r2SCAN+rVV10 on rev-vdW-DF2 geometries predicts that an ordered monolayer of the phosphonic acid C2H7O3P (R-PO(OH)2 → RPO3H* + ½ H2, R = ethyl) on clean Rh(111) (remark: not checked against measurements; a small difference, which magnifies errors) has a ΔE per added molecule (3.22 → 4.02 molecules/nm², ΔE < 0 favorable) of -2.0 eV and a ΔE per added molecule (4.02 → 4.60 molecules/nm², ΔE < 0 favorable) of -1.8 eV.
DFT-r2SCAN predicts that interstitial O at the Σ5 (310)[001] symmetric tilt grain boundary in rock-salt TiN (minimum-energy interstitial configuration, one solute per 0.57 nm²) (remark: not checked against measurements) has a segregation energy referenced to an interstitial site in bulk TiN (negative values favor segregation) of -4.82 eV.